First-principles data

Ba3 Ge4 in P-4m2 was studied in r²SCAN+rVV10, where its ΔH_f equals -0.63 eV per atom.
Within DFT (PBEsol), O5 Si1 Sr3 in Pa-3 is found to have a ΔH_f of -3.01 eV per atom.